First-principles data

harmonic transition-state theory on RPBE//rev-vdW-DF2 run on bond-breaking step that turns adsorbed CH3NH2 into adsorbed CH2NH2 plus hydrogen adatom on Al/Ru-terminated RuAl(110) finished: log₁₀ of the forward rate constant kf (s⁻¹) at 200 °C = 4.3, log₁₀ of the forward rate constant kf (s⁻¹) at 300 °C = 5.7, log₁₀ of the forward rate constant kf (s⁻¹) at 400 °C = 6.7, log10 of the reverse reaction rate per site in s⁻¹ at unit coverages and 300 °C = 5.7, log10 γ at 300 °C, γ = reaction probability per gas-surface collision = -6.1
HSE06 on r²SCAN geometries run on amorphous oxide of Ga and Zn in the atomic ratio 5:1, O atom (bonded to 2 Ga and 1 Zn; 3.70 Å from the defect) at interstitial H (charge +1; as a hydroxyl; nearest metals Ga at 2.4 Å, Ga at 2.5 Å, Ga at 2.9 Å, Ga at 3.1 Å and Zn at 3.3 Å) (remark: such values missed their lab check; a learned potential made the glass) finished: electric quadrupole coupling constant C_Q of the O-17 nucleus = 4.98 MHz
DFT-PBEsol run on β-Si3N4(0001) surface terminated with 6.0 NH2 and 6.0 NH per nm², band of the N-C stretch of CH2 bonded to C and N (mixed with the rock of CH3 bonded to C; C-C stretch of CH3 bonded to C; one mode per cell) at the reacting site after the step N-Hf(NH2)(NEtMe)2* + NH3 → N-Hf(NH2)2(NEtMe)* + HNEtMe (earlier: Hf(NEtMe)4 binds at N-H and loses NEtMe as HNEtMe, then NH3 replaces the grafted group's NEtMe with NH2, releasing HNEtMe), slab model with a cell area of 1.5 nm² (remark: such values missed their lab check in r2SCAN+rVV10; the product may have lower forms) finished: harmonic frequency = 876 cm⁻¹
DFT-r2SCAN run on TiN [Fm-3m], ordered alloy with F on 1 of 8 N sites, neutral Ti8N7F cell of symmetry Fm-3m, in tension along [100], other stresses relaxed finished: ΔV/V0 at 15% tensile strain = 9.3 %, ΔV/V0 at 17.5% tensile strain = 10.9 %
RPBE//rev-vdW-DF2 run on reaction Ir(C2H4)2(acac)* → Ir(CH3C(O)CHC(CH2)O)(C2H4)2* + H* on Ir(100), acac: acetylacetonate (remark: this method puts whole depositions too far uphill; a bond is so stretched that an adsorbate may be little more than its pieces) finished: reaction energy E_rxn, non-interacting separate adsorbates = -0.92 eV
DFT-r2SCAN run on amorphous In-Zn oxide (In:Zn = 5:1), In atom (bonded to 6 O; to 5 O without the defect; 2.75 Å from the defect) at interstitial H (charge +1; as a hydroxyl; nearest metals Zn at 2.4 Å, In at 2.6 Å, Zn at 2.7 Å, In at 2.7 Å and In at 2.8 Å) (remark: not checked against measurements; a learned potential made the glass; without the cell's charged background, about 0.2 eV higher per unit of positive charge; with the core hole its sign may differ) finished: initial-state In 1s core-level shift (CLS) from the mean In binding energy in the defect-free film = 0.36 eV, In 1s binding energy shift in the initial-state approximation, relative to the same atom without the defect = 0.06 eV
DFT-r2SCAN run on wurtzite ZnO [P63mc], N on O's site next to N on O's site, charge -1, Cs symmetry, local vibrational mode: the highest of 3, shared by the defect's N and N (remark: its lab check passed, but had no case like this; may lie within the host's longitudinal optical band) finished: harmonic isotopic shift on replacing both ¹⁴N atoms of the defect with ¹⁵N = -15.8 cm⁻¹
optB86b-vdW on r²SCAN geometries run on NbSi2 [P6222], Zn solute, rich limits from the elemental reference phases or the onset of spontaneous vacancy formation, neglecting secondary compound phases (remark: not checked against measurements) finished: equilibrium activation energy for diffusion by the interstitial mechanism, relative to its most stable site (Nb-rich limit) = 3.95 eV, equilibrium activation energy for diffusion by the interstitial mechanism, relative to its most stable site (Si-rich limit) = 3.15 eV